Calculated properties

compound	theory	remark	result
largely disordered Pb3Zr on top of a-HfO2, interfacial oxygen 7 nm⁻²	r²SCAN	a learned potential made the glass	work function of the parted electrode 4.607 eV
largely disordered Hf3La on amorphous HfO2 with 4.5 O/nm² between them	r²SCAN	a learned potential made the glass	work function of the parted electrode 3.049 eV
largely disordered BePt on amorphous ZrO2	r²SCAN	a learned potential made the glass	work function of the parted electrode 4.409 eV; unrelaxed work of separation 2.982 J/m²
PtTa on top of a-ZrO2	r²SCAN	a learned potential made the glass	work function of the parted electrode 4.297 eV; unrelaxed work of separation 3.193 J/m²
crystalline TaW on top of a-HfSiO4	r²SCAN	a learned potential made the glass	work function of the parted electrode 4.806 eV; unrelaxed work of separation 2.296 J/m²
crystalline Al3Mo on amorphous HfO2 with 4.5 O/nm² between them	r²SCAN	a learned potential made the glass	work function of the parted electrode 4.346 eV; unrelaxed work of separation 2.625 J/m²
crystalline Re3Cu on top of a-HfO2, interfacial oxygen 7 nm⁻²	r²SCAN	a learned potential made the glass	work function of the parted electrode 6.002 eV; unrelaxed work of separation 1.840 J/m²
crystalline Hf3MoN4 on top of a-HfO2, interfacial oxygen 7 nm⁻²	r²SCAN	a learned potential made the glass	work function of the parted electrode 5.447 eV
crystalline NbTi on top of a-HfO2, interfacial oxygen 7 nm⁻²	r²SCAN	a learned potential made the glass	work function of the parted electrode 4.347 eV; unrelaxed work of separation 2.531 J/m²
crystalline W3Ir on top of a-HfO2	r²SCAN	a learned potential made the glass	work function of the parted electrode 4.798 eV; unrelaxed work of separation 3.088 J/m²
Y3Zn on amorphous ZrO2	r²SCAN	a learned potential made the glass	work function of the parted electrode 3.103 eV
crystalline Zr3V on top of a-ZrO2	r²SCAN	a learned potential made the glass	work function of the parted electrode 3.627 eV; unrelaxed work of separation 4.614 J/m²
Ag3Y on amorphous ZrO2	r²SCAN	a learned potential made the glass	work function of the parted electrode 3.078 eV; unrelaxed work of separation 2.436 J/m²
W3Zr on amorphous ZrO2	r²SCAN	a learned potential made the glass	work function of the parted electrode 3.643 eV; unrelaxed work of separation 3.571 J/m²
Sc3Fe on top of a-HfO2	r²SCAN	a learned potential made the glass	work function of the parted electrode 3.167 eV; unrelaxed work of separation 3.782 J/m²
crystalline MoNi on top of a-HfO2, interfacial oxygen 4.5 nm⁻²	r²SCAN	a learned potential made the glass	work function of the parted electrode 5.203 eV; unrelaxed work of separation 2.833 J/m²